Simulation summary

gaseous RuF2(OH), name: difluoro(hydroxo)ruthenium by binary-encounter-Bethe (BEB) theory on Hartree-Fock orbitals with an ωB97M-V threshold (remark: not checked against measurements; Hartree-Fock's electronic state may differ from DFT's) => peak total electron-impact ionization cross section 7.94 Å², electron energy at the peak of the ionization cross section 107 eV
hydroxylated monoclinic ZrO2(-111), with 4.5 bridging OH per nm², C atom (in CH3S; bonded to 3 H and S) of reacted MeSH (split into CH3S (on Zr) and H (on O)), coverage 0.75 per nm² by PBEsol ΔSCF on r²SCAN+rVV10 geometries (remark: not checked against measurements; other products may be lower) => core-level C 1s binding-energy shift (relative to C bonded to 3 H and S in gaseous MeSH) -2.15 eV
the bcc W(110) / 3 O atoms per nm² / fcc Cu(111) junction, listed from the bottom up, matched at 14:18 surface cells, strained by up to 1.3%, each crystal's close-packed rows turned from the last one's by 6° by RPBE (remark: the same calculation in r2SCAN missed its lab check; an idealized interface) => work of separation (at the weakest cut) 1.84 J/m²
amorphous In-Zn mixed oxide with a molar In-to-Zn ratio of 1:5, H atom (neighbours Zn at 1.67 Å (which has 4 O), Zn at 1.73 Å (4 O); nearest O at 2.18 and 2.38 Å) with the most spin in its sphere at interstitial H (charge 0; as H on metal; nearest metals Zn at 1.7 Å, Zn at 1.7 Å, Zn at 2.6 Å, Zn at 2.8 Å and Zn at 2.9 Å) by LAK on r²SCAN geometries (remark: a learned potential made the glass; this form is never the stable one in HSE06) => isotropic ¹H hyperfine coupling 666 MHz, principal ¹H hyperfine value (smallest in size) 665 MHz, principal ¹H hyperfine value (middle in size) 666 MHz, principal ¹H hyperfine value (largest in size) 667 MHz
gaseous ZnMePh⁺, doublet, cation of: methyl(phenyl)zinc by ωB97X-D3(BJ) => Hirshfeld charge on the Zn atom 0.59 e, Hirshfeld charge on the methyl ligand -0.10 e, Hirshfeld charge on the phenyl ligand 0.51 e, Hirshfeld spin population on the Zn atom 0.06, Hirshfeld spin population on the methyl ligand 0.03, Hirshfeld spin population on the phenyl ligand 0.91
Se-substitutional Br in freestanding ML 1T-ZrSe2 by rev-vdW-DF2 (remark: depends on the cell's size; a lower bound, as the guest's own compounds aren't counted; not checked against measurements) => formation energy when neutral (Zr-rich, with Br from solid Br) -2.27 eV, formation energy when neutral (Se-rich, with Br from solid Br) -0.32 eV
gaseous tetrakis(dimethylamido)tin (Sn(NMe2)4), C atom (bonded to 3 H and N; one of 8 alike), gas phase, single molecule by HSE06 ΔSCF on r²SCAN+rVV10 geometries => core-level C 1s binding energy (from the vacuum level, calibrated to one measured line) 290.98 eV, core-level C 1s binding-energy shift (relative to C bonded to 4 H in gaseous CH4) 0.14 eV
freestanding HfO2 membrane with (001) faces and 12 cation layers, derived from the polar oIII polymorph (Pca2_1), 1 O²⁻ relocated to the positive face from the negative face for every 52 Å², 1 by 2 surface cell, polar direction parallel to c by r²SCAN+rVV10 (remark: not checked against measurements) => mean bond length in cation layer 1 (counted from the polarization's positive face) 2.031 Å, mean bond length in cation layer 2 (counted from the polarization's positive face) 2.124 Å, mean bond length in cation layer 3 (counted from the polarization's positive face) 2.138 Å, mean bond length in cation layer 4 (counted from the polarization's positive face) 2.132 Å, mean bond length in cation layer 5 (counted from the polarization's positive face) 2.132 Å, mean bond length in cation layer 6 (counted from the polarization's positive face) 2.132 Å
the gas-phase reaction LaCp2Ph → LaCp2 + Ph by ωB97M-V//PBE0-D3(BJ) (remark: not checked against measurements) => bond dissociation enthalpy at 298 K 337.0 kJ/mol, Gibbs energy of reaction at 298 K and 1 bar 290 kJ/mol, Gibbs energy of reaction at 500 K and 1 bar 255 kJ/mol, Gibbs energy of reaction at 700 K and 1 bar 220 kJ/mol
the reaction Ru(cymene)(tmm)* → Ru(cyclo[C(CH(CH3)2)CHCHC(CH2)CHCH])(tmm)* + H* on Ru(0001), cymene: p-cymene, tmm: trimethylenemethane by rev-vdW-DF2 (remark: this method missed its lab check) => activation barrier from the adsorbed reactant 0.33 eV, energy of the transition state relative to the gas-phase reactant -1.46 eV
the reaction Rh(C2H5)(PF3)2* → Rh(PF3)2* + C2H5* on Al/Rh-terminated RhAl(110) by harmonic transition-state theory on RPBE//rev-vdW-DF2 => log10 of the forward rate constant in s⁻¹ (200 °C) 8.7, log10 of the forward rate constant in s⁻¹ (300 °C) 9.4, log10 of the forward rate constant in s⁻¹ (400 °C) 9.9, log10 of the backward rate constant in s⁻¹ (300 °C, per site at unit coverages) 3.7
reaction chain-C6* → CCCC* + C2* on Si-terminated tetragonal MoSi2(112), chain-C6: a chain of bare carbon atoms by rev-vdW-DF2 (remark: not checked against measurements) => reaction energy (each species adsorbed separately) 1.23 eV
the gas-phase addition RuOF4 + HCl → Ru(OH)ClF4 by r²SCAN-D4//ωB97X-D3(BJ) (remark: not checked against measurements; spin-contaminated) => activation enthalpy at 298 K (from separated reactants, triplet path) 75.1 kJ/mol
amorphous SiO2 surface bearing 4.1 OH groups per nm², reaction O-H* + HfCp2Me2 → O-Hf(C5H5)2Me* + CH4 (HfCp2Me2 = bis(cyclopentadienyl)dimethylhafnium), 1.45 nm² surface unit cell, gas-phase pressure of 10 Pa by transition-state theory on optB88-vdW//r²SCAN+rVV10 (remark: r2SCAN+rVV10 missed its lab check on sticking probabilities; a lower path may exist; one patch of a glass that a learned potential made; the slab has a lower form) => Arrhenius activation energy of the reaction from the adsorbed state (250 °C) 0.30 eV, log10 of the rate constant of the reaction from the adsorbed state in s⁻¹ (250 °C) 9.5, log10 of the reverse rate constant in s⁻¹ (250 °C) -7.1, log10 of the reaction probability per collision (250 °C) 0.0
4H-carborundum [P63mc, #186], Hg_Si center, at a hexagonal (h) Si lattice site, total spin moment 1 μB in the -1 charge state and 0 μB in the -2 charge state by HISS (remark: such barriers missed their lab check, and real ones can be far lower) => classical capture barrier from the configuration-coordinate curves (electron capture at charge -1) 1.37 eV, Marcus capture barrier (electron capture at charge -1) 1.66 eV, Marcus capture barrier (hole capture at charge -2) 1.54 eV
gallium monoarsenide [F-43m, #216], C_As at the As core of the 90° Shockley partial dislocation, Burgers vector 1/6⟨112⟩, line along ⟨110⟩, glide plane (111), core structure: glide set, with the double-period reconstruction, one defect per 16.0 Å of line by HSE06 on r²SCAN geometries (remark: the same calculation in r2SCAN missed its lab check in Si; includes the potential of a charged line, which depends on the cell) => binding energy to the dislocation (positive if they attract, Fermi level 0.25 eV above the valence band) 0.86 eV, binding energy to the dislocation (positive if they attract, Fermi level 1.11 eV above the valence band) 0.86 eV
the gas-phase dissociative electron attachment e⁻ + BBr3(SMe2) → BBr2(SMe2)⁻ (as loosely held pieces) + Br by B2GP-PLYP-D3(BJ)//ωB97X-D3(BJ) (remark: not checked against measurements; a ground state's spin is unsure) => thermochemical threshold energy at 0 K 3.25 eV
gas-phase reaction PH2(tBu) + NH3 → PH2(NH2) + isobutane by transition-state theory on r²SCAN-D4//PBE0-D3(BJ) (remark: not checked against measurements; the barrier from the reactants' complex may be much higher) => log10 of the rate per molecule in s⁻¹ under 100 Pa of the co-reactant (200 °C) -27.0, log10 of the rate per molecule in s⁻¹ under 100 Pa of the co-reactant (300 °C) -21.9, log10 of the rate per molecule in s⁻¹ under 100 Pa of the co-reactant (400 °C) -18.2
Li adatom on freestanding perfect graphene, biaxially stretched by 6% by HSE06+rVV10 on r²SCAN+rVV10 geometries (remark: the same calculation in r2SCAN+rVV10 missed its lab check) => binding energy (at its deepest site, against the free atom, positive if bound) 1.86 eV, energy relative to the free atom (at the transition state for passing through) 3.20 eV
ScCu4In [F-43m, #216], r2SCAN lattice parameters and atomic positions by r²SCAN+SOC => ballistic conductance per area (across the (001) plane) 0.0615 ×10¹⁵ S/m², ballistic conductance per area (across the (110) plane) 0.0646 ×10¹⁵ S/m², ballistic conductance per area (across the (111) plane) 0.0648 ×10¹⁵ S/m²
gas-phase reaction BiCl2(NHtBu) → BiCl2 + NHtBu by a collision-limit estimate on CCSD(T)//PBE0-D3(BJ) (remark: not checked against measurements) => log10 of an upper bound on the high-pressure rate constant in s⁻¹ (200 °C) -4.9, log10 of an upper bound on the high-pressure rate constant in s⁻¹ (300 °C) -0.6, log10 of an upper bound on the high-pressure rate constant in s⁻¹ (400 °C) 2.5
amorphous In-Ga-Zn oxide (In:Ga:Zn = 4:2:3), In atom (bonded to 6 O; 2.71 Å from the defect) at interstitial H (charge -1; as a hydroxyl; nearest metals In at 2.6 Å, In at 2.7 Å, In at 2.8 Å, In at 2.8 Å and Zn at 3.1 Å) by HSE06 on r²SCAN geometries (remark: such values missed their lab check, which had only other elements; a learned potential made the glass; it may ionize in a larger cell; metals trap two of the electrons, and in HSE06 such forms are almost never as stable as charge +1; includes a lasting rearrangement of the glass) => quadrupole coupling C_Q of ¹¹⁵In 71 MHz
amorphous Si3N4 with 4.3 F and 4.3 NH per nm², (cyclopentadienyl)tris(dimethylamido)hafnium adsorbed, 1.16 nm² cell by r²SCAN+rVV10 (remark: one patch of a glass that a learned potential made; the adsorbed molecule has a nearly broken bond; the slab has a lower form) => change in the cell's dipole moment on adsorption (positive if its positive end points outward) 0.49 e Å, zero-point correction to the adsorption energy 0.16 eV, harmonic entropy of adsorption (250 °C, 1 bar) -276 J/(mol K)
clean Ir(111), B atom (in BH; bonded to H, and to 3 Ir of the surface) of reacted BH3 (split into BH (on Ir) and 2 × H (on Ir)), surface coverage 0.98 nm⁻² by r²SCAN+rVV10 (remark: other products may be lower) => bond length B-H 1.19 Å, shortest bond length B-Ir (to the surface) 2.10 Å, longest bond length B-Ir (to the surface) 2.14 Å, height above the adsorbate-free surface's top heavy atom 1.5 Å
anatase-phase TiO2, (100) film at +3% biaxial strain, space group Imma, the ideal anatase cell's axes by r²SCAN+rVV10 (remark: this method missed its lab check; r2SCAN+rVV10 missed a lab check of how strain shifts anatase's soft mode) => soft-mode frequency along a 287 cm-1, soft-mode frequency along b 157 cm-1, soft-mode frequency along c 319 cm-1, soft-mode share of the ionic permittivity along a 0.70, soft-mode share of the ionic permittivity along b 0.96, soft-mode share of the ionic permittivity along c 0.98
Sn–O bond cleavage in Sn(OH)3-OSn(OH)3 (a cluster model of SnO2) by aqueous NH2OH attacking through its O atom, explicit solvation by 3 further H2O, 1 mol dm⁻³ etchant, mechanism in which the metal first coordinates the new ligand by LC-ωPBE-D3(BJ)/SMD//B3LYP-D4 (remark: this method missed its lab check; the change with temperature is unreliable; the metal has fewer neighbors than in many solids, so may react far more easily than its film; the metal may hold too few waters; ωB97M-V's barriers on metals are below measured ones; forms with a further bridge, which can be much lower, were left out) => log10 of the Eyring rate per bond in s⁻¹ (80 °C, 1 mol/L of etchant) 5.3
germanium, Hf_Ge center, under the most favourable growth conditions for the dopant, Δμ_Hf = -1.44 eV and Δμ_Ge = 0 eV relative to the elemental phases by r²SCAN with HSE06 band edges (remark: an unsure finite-size correction; not checked against measurements) => formation energy with Fermi level at valence band top (charge +2) 4.05 eV, formation energy with Fermi level at valence band top (charge 0) 3.45 eV, formation energy with Fermi level at valence band top (charge -1) 4.20 eV, formation energy with Fermi level in mid gap 3.45 eV
CO adsorbed on Mo/N-terminated β-Mo2N(001) by rev-vdW-DF2 (remark: this method missed its lab check on binding energies) => harmonic free energy of adsorption at 10 Pa (200 °C) -0.86 eV, harmonic free energy of adsorption at 10 Pa (300 °C) -0.61 eV, harmonic free energy of adsorption at 10 Pa (400 °C) -0.37 eV
Si0.5Ge0.5(100), with OH on each dimer's Si and H on its Ge, on alternate sides of the row, after replacing 1.6 OH per nm² by Cl, 1.23 nm^2 surface supercell by r²SCAN+rVV10 (remark: from a provisional projection; one random arrangement of the alloy) => mean Cl-Si ICOHP (added Cl bonded to 1 Si) -6.87 eV, mean Cl-Si bond order ICOBI (added Cl bonded to 1 Si) 0.87
hydrogen-passivated Si(100)-2×1 surface with a single H on every dimer atom, F atom (in C5H3F6O2; bonded to C; one of 6 alike) of reacted hexafluoroacetylacetone (enol) (turned into C5H3F6O2 (with H from the slab, on Si)), surface coverage 0.85 nm⁻² by r²SCAN+rVV10 (remark: other products may be lower) => bond length F-C 1.34 Å, height above the adsorbate-free surface's top heavy atom 4.8 Å
Yb-substituted m-phase ZrO2 (P21/c) with an Yb cation fraction of 18.8% and a compensating O-vacancy fraction of 4.69%, stress-free, Zr26Yb6O61 SQS supercell, one configuration by DFT-PBEsol (remark: not checked against measurements; the monoclinic phase is strongly distorted) => shortest edge of the pseudocubic cell 5.186 Å, middle edge of the pseudocubic cell 5.193 Å, longest edge of the pseudocubic cell 5.319 Å
diffusion of the Si self-interstitial along the Σ11 (113)[1-10] symmetric tilt grain boundary in fluorite NiSi2 by DFT-PBEsol (remark: not checked against measurements; the defect's lowest form includes an antisite, and might come apart) => segregation energy from the same defect in bulk NiSi2 (negative if bound) -3.06 eV